Simulation summary

With DFT-PBE, we obtain for NiCo2RuSi8 [Pmmm] a calculated band gap of 0.00 eV.

Calculations on a neutral C interstitial in Ti4TeS3 [P-6m2] (32-atom cell, from the pure elements) with DFT-PBE yield a formation energy of 2.52 eV.